Simulation summary

rev-vdW-DF2 gives the TiBr4* → TiBr3* + Br* step on Al-terminated Al3Ti(110) at a CH3CH(CH2)CH3 precoverage of 3.6 nm⁻² (in-plane cell area 1.4 nm²) (remark: the layer rearranges into a higher form than its reference, and a lower one may exist) a Ti-Br distance in the transition state (breaking bond) of 3.45 Å, a magnitude of the transition state's imaginary frequency (rigid slab) of 21 cm-1 and a zero-point correction to the forward barrier of -0.01 eV.